formula  symmetry  system  method  remark  result
cadmoselite (CdSe)  -  Ge substituting for Cd  r2SCAN+rVV10  this charge state isn't settled  shortest Ge–Se separation, defect charge +2 2.40 Å; Ge dopant offset from the lattice site at q = +2 0.01 Å
2H-MoSe2  P63/mmc  Ge on Mo's site  r2SCAN+rVV10  -  shortest Ge–Se separation, defect charge +1 2.56 Å; Ge dopant offset from the lattice site at q = +1 0.05 Å; shortest Ge–Se separation, defect charge 0 2.55 Å; Ge dopant offset from the lattice site at q = 0 0.05 Å; shortest Ge–Se separation, defect charge -1 2.52 Å; Ge dopant offset from the lattice site at q = -1 0.08 Å
monoclinic As2Se3  -  Ge substituting for As, on the 4e site with 3 Se neighbours at a mean 2.42 Å  DD-RSH-CAM  -  shortest Ge–Se separation, defect charge +1 2.35 Å; Ge dopant offset from the lattice site at q = +1 0.53 Å; shortest Ge–Se separation, defect charge -1 2.51 Å; Ge dopant offset from the lattice site at q = -1 0.15 Å
2H-WSe2  P6_3/mmc  Ge substituting for W  DFT-HSE06  -  shortest Ge–Se separation, defect charge +1 2.53 Å; Ge dopant offset from the lattice site at q = +1 0.06 Å; shortest Ge–Se separation, defect charge 0 2.44 Å; Ge dopant offset from the lattice site at q = 0 0.65 Å; shortest Ge–Se separation, defect charge -1 2.44 Å; Ge dopant offset from the lattice site at q = -1 0.63 Å